TlAgNa2Br2Cl4 in P1 / r2SCAN / average distance from Br to its 4 nearest neighbors 2.871 Å
AgH3NBr in P21/m / r2SCAN / average distance from Br to its 4 nearest neighbors 2.602 Å